1. TaFe4In intermetallic in F-43m, no. 216, neutral In monovacancy (V_In), pure-element reservoirs, 24-atom supercell: r2SCAN meta-GGA defect formation enthalpy ΔHf 3.23 eV
2. rubidium copper carbide (RbCuC2) in P42/mmc, no. 131, neutral C monovacancy (V_C), pure-element reservoirs, 32-atom supercell: MACE-MPA-0 (machine-learned potential) defect formation enthalpy ΔHf 3.36 eV